Within r2SCAN meta-GGA, Sr₄TiTa₃O₁₂ [Cmmm] is found to have an energy of formation of -3.24 eV per atom.

Within r2SCAN+rVV10, InAlS₂ [Cc] is found to have a density of 3.47 g/cm³, an energy above competing phases of 79 meV/atom and a cohesive energy of 4.07 eV/atom.

NiV₂O₅ [Cmcm] was studied in r2SCAN+U, where its largest atomic moment equals 1.68 μB, its magnetisation equals 0.00 T and its lead of parallel spins over the best other order equals -2 meV per magnetic atom.

GaGeSe [P6₃mc] was studied in r2SCAN+D4, where its volume equals 24.1 Å³ per atom.

Rb₂CuTaTe₄ [Fddd] was studied in r2SCAN+rVV10, where its shear modulus equals 6 GPa.

Within Meep, on r2SCAN, Mo2Os2N [R-3m] is found to have a wire-grid extinction ratio at 365 nm of 45.8 dB and a wire-grid transmittance at 365 nm of 63 %.

Within r2SCAN+rVV10, Sr₈HO₇ [Fm3̄m] is found to have a net moment of 0.00 μB per atom.

Sc₄PdAu₅ [P4/mmm] was studied in r2SCAN meta-GGA, where its ratio of the second-greatest to the greatest of the three principal plasma energies equals 1, its share of sunlight that a flat surface absorbs equals 49 % and its redness a* less yellowness b* equals 4.0.

Ag₃Sn₂Si₃P₆ [I4̄3m] was studied in r2SCAN meta-GGA, where its density equals 4.90 g/cm³, its energy above competing phases equals -49 meV/atom and its cohesive energy equals 3.70 eV/atom.

Cu₃TaSe₂S₂ [Cmm2] (temperature: 600, bands: hse06, carriers: holes, doping: 19) was studied in AMSET without the carriers' screening of phonons (r2SCAN's bands fitted to HSE06's, with spin-orbit coupling), where its Seebeck coefficient with 10¹⁹ holes per cm³ at 600 K by AMSET equals 427 μV/K, its peak power factor with holes at 600 K by AMSET equals 26.0 μW/(cm K²), its peak power factor with holes at 600 K by AMSET along the best axis equals 31.4 μW/(cm K²), its ratio of the best axis's peak power factor with holes at 600 K by AMSET to the worst axis's at that doping equals 1.4 and its peak figure of merit with holes at 600 K for an assumed lattice equals 0.85.

Within r2SCAN+rVV10, InGaAsP [R3m] is found to have a lattice thermal conductivity along a at 300 K by the Boltzmann equation in r2SCAN of 22.57 W/(m K), a lattice thermal conductivity along b at 300 K by the Boltzmann equation in r2SCAN of 22.57 W/(m K), a lattice thermal conductivity along c at 300 K by the Boltzmann equation in r2SCAN of 20.34 W/(m K), a free path beyond which half of the heat is carried at 300 K by the Boltzmann equation in r2SCAN of 238.6 nm, a mean lattice thermal conductivity with one isotope of each element at 300 K by the Boltzmann equation in r2SCAN of 22.01 W/(m K) and a share of the heat-carrying phonons' scattering that is by four-phonon collisions at 300 K by the Boltzmann equation in r2SCAN of 14.0 %.

Al₃BS₆ [P2₁/c] was studied in HSE06 hybrid DFT, where its computed least direct gap equals 3.89 eV.

Sc₅MgB₄N₄ [R3̄m] was studied in DFT (PBEsol), where its resistivity at 300 K of a square wire 8 nm wide equals 41.7 μΩ cm.

Within r2SCAN meta-GGA, Pd₃BeZn₂ [P4/mmm] (spin-orbit: if heavy) is found to have a phonon-limited resistivity at 300 K along the best direction in r2SCAN, with any correction for spin-orbit coupling of 3.50 μΩ cm, a ratio of the highest to the lowest resistivity by direction in r2SCAN, with any correction for spin-orbit coupling of 1.58, a phonon-limited resistivity at 77 K by Ziman's formula in r2SCAN, with any correction for spin-orbit coupling of 0.71 μΩ cm, a rise of the phonon-limited resistivity with temperature at 300 K in r2SCAN, with any correction for spin-orbit coupling of 0.376 % per K, a Drude lifetime of the electrons at 300 K in r2SCAN, with any correction for spin-orbit coupling of 21.0 fs and a plasma energy in r2SCAN, with any correction for spin-orbit coupling of 7.10 eV.

Within r2SCAN meta-GGA, CaLu3Sc4Ir8 [Pm-3m] is found to have an energy of formation of -0.94 eV per atom.

Within r2SCAN meta-GGA, Zr3SiC2 [P63/mmc] is found to have a resistivity at 300 K of a square wire 8 nm wide in r2SCAN, with any correction for spin-orbit coupling of 46.7 μΩ cm, a Drude lifetime of the electrons at 300 K in r2SCAN, with any correction for spin-orbit coupling of 7.5 fs, a phonon-limited resistivity at 77 K by Ziman's formula in r2SCAN, with any correction for spin-orbit coupling of 5.25 μΩ cm, a plasma energy in r2SCAN, with any correction for spin-orbit coupling of 4.56 eV, a rise of the phonon-limited resistivity with temperature at 300 K in r2SCAN, with any correction for spin-orbit coupling of 0.380 % per K and a ratio of the highest to the lowest resistivity by direction in r2SCAN, with any correction for spin-orbit coupling of 1.18.

HfTi₂B₆ [P6/mmm] was studied in r2SCAN meta-GGA, where its resistivity at 300 K of a square wire 8 nm wide in r2SCAN equals 27.4 μΩ cm.

A (120) slab of NaZnSnAs [P2₁2₁2₁] was studied in r2SCAN meta-GGA, where its surface energy equals 0.48 J/m².

Cu2HgSiSe4 [I-42m] was studied in r2SCAN meta-GGA, where its energy of formation equals -0.35 eV per atom.

Within AMSET without the carriers' screening of phonons (r2SCAN's bands fitted to HSE06's, with spin-orbit coupling), AuGaTe₂ [Ibam] (temperature: 600, bands: hse06, carriers: electrons, doping: 19) is found to have a mobility of electrons at 600 K by AMSET of 280 cm²/(V s), a mobility of electrons at 600 K by AMSET along the second-best axis of 320 cm²/(V s), a share of polar phonons in the pure crystal's scattering of electrons at 600 K of 97 %, a rate at which polar phonons scatter electrons in the pure crystal at 600 K of 28.8 per ps, a mobility with 10¹⁹ electrons per cm³ at 600 K by AMSET of 183 cm²/(V s) and a conductivity with 10¹⁹ electrons per cm³ at 600 K by AMSET of 293 S/cm.

Within optB86b-vdW, 2H-tungsten diselenide [P6₃/mmc] is found to have a density of 9.18 g/cm³ and an energy above competing phases of -553 meV/atom. As measured, WSe2 (P63/mmc) has a density of 9.2 g/cm³.

Within r2SCAN meta-GGA, a (001) slab of Be₇SiN₆ [P4̄m2] is found to have a surface energy of 1.89 J/m².

SnBrF [Pnma] was studied in r2SCAN, of the electrons alone, at long wavelengths, where its birefringence equals 0.105 and its refractive index equals 2.012.

A (021) slab of Ni₄H₃ [Cmmm] was studied in r2SCAN meta-GGA, where its work function equals 5.20 eV.

Within HSE06, on the structure from r2SCAN+rVV10, Co₂AlRh₃S₈ [R3̄m] is found to have an electronic permittivity in HSE06 of 10.22.

CdGaPS [R3m] was studied in r2SCANh, where its static permittivity equals 10.0.

Ca₂Bi₂Te₅ [P3̄m1] was studied in r2SCAN+rVV10, where its volume equals 33.9 Å³ per atom.

sulvanite copper tantalum telluride was studied in HSE06 hybrid DFT, where its computed least direct gap equals 2.32 eV, its density equals 6.69 g/cm³ and its energy above competing phases equals -100 meV/atom.

Within Eliashberg theory (on r2SCAN's linear response, with PBEsol's spin-orbit correction), LaThSc₂Bi₂Sb₂ [R3̄m] (spin-orbit: if heavy) is found to have a superconducting temperature by isotropic Eliashberg theory in r2SCAN, with any correction for spin-orbit coupling of 0.0 K, a superconducting temperature by anisotropic Eliashberg theory in r2SCAN, with any correction for spin-orbit coupling of 0.0 K, an electron-phonon coupling λ in r2SCAN, with any correction for spin-orbit coupling of 0.21, a logarithmic mean energy of the phonons that couple in r2SCAN, with any correction for spin-orbit coupling of 11.6 meV, a Sommerfeld coefficient γ in r2SCAN, with any correction for spin-orbit coupling of 7.97 mJ/(mol K²) and a product of λ and the phonons' mean square energy of 45 meV².

LiAlC [F-43m] was studied in r2SCAN meta-GGA, where its density equals 2.61 g/cm³, its energy above competing phases equals 30 meV/atom and its cohesive energy equals 4.47 eV/atom.

Within DD-r2SCANH with spin-orbit coupling, Tl₂GeS₄ [P2₁/c] is found to have a computed band gap of 2.82 eV.

Within r2SCAN+rVV10, Sr₃Ag₈TiNb₃O₁₃ [C2] (wavelength: 633, thickness: 10) is found to have a redness a* of 21, a yellowness b* of 28, a chroma C* of 35, a share of sunlight that a flat surface absorbs of 53 %, a transmittance of daylight through a film 10 nm thick of 57 % and a width of the hyperbolic range of photon energy of 1.15 eV.